rev-vdW-DF2 gives Si7C4Ge3 (R3m) a formation energy of 0.17 eV/atom.
DFT (PBE) predicts that NbHfO4 (Cmmm) has a formation energy of -2.99 eV/atom.
SevenNet-0 (machine-learned potential) predicts that intermetallic CoCu<sub>2</sub> (Fm-3m, No. 225) has a formation energy of 0.57 eV/atom.
DFT (PBEsol) predicts that LiCu3O2 (Pn-3m) has a formation energy of -0.38 eV/atom.
r2SCAN meta-GGA predicts that the hafnium tungsten carbide HfWC (Pnma, No. 62) (remark: doubtful: it includes the strain energy of another functional's geometry) has a formation energy of -0.45 eV/atom.
DFT (PBE) predicts that the tungsten molybdenum oxide WMoO<sub>6</sub> (P4/nmm, No. 129) has a formation energy of -2.13 eV/atom.
MACE-MPA-0 (machine-learned potential) predicts that ScSbO<sub>3</sub> (R-3, No. 148) (remark: doubtful: it relaxed to a cell whose proportions differ from the given one's by over 8%) has a formation energy of -2.48 eV/atom.
SevenNet-l3i5 (machine-learned potential) gives Cs<sub>2</sub>Zn<sub>3</sub>N<sub>2</sub>S (P6/mmm, No. 191) a formation energy of -0.11 eV/atom.
PBE+U gives the europium titanium boride EuTiB<sub>3</sub> (P2<sub>1</sub>/m, No. 11) a formation energy of -0.43 eV/atom.
DFT (PBEsol) gives intermetallic Mo<sub>3</sub>Co (P4/mmm, No. 123) a formation energy of 0.17 eV/atom.
PET-OMat-S (machine-learned potential) gives MgY2C2 (P-6m2) a formation energy of 0.16 eV/atom.
PW91 predicts that SbO<sub>2</sub> (P4<sub>2</sub>/mnm, No. 136) has a formation energy of -1.05 eV/atom. Experiment gives Sb2O4 (phase not stated) a formation enthalpy of -907.5 kJ/mol (298 K).
BLYP+D3(BJ) predicts that the copper indium gallium oxide Cu<sub>2</sub>InGaO<sub>4</sub> (P-6m2, No. 187) has a formation energy of -1.25 eV/atom.
PET-MAD-S 1.6 (machine-learned potential) gives TiSeTe (Pm, No. 6) (remark: doubtful: it includes the strain energy of another functional's geometry) a formation energy of -1.05 eV/atom.
vdW-DF-C09 gives the gallium aluminum antimonide Ga<sub>3</sub>Al<sub>2</sub>Sb<sub>5</sub> (Imm2, No. 44) (remark: doubtful: it includes the strain energy of another functional's geometry) a formation energy of -0.12 eV/atom.
PET-MAD-S 1.6+D3(BJ) (machine-learned potential) predicts that HfZrF8 (P2) has a formation energy of -4.01 eV/atom.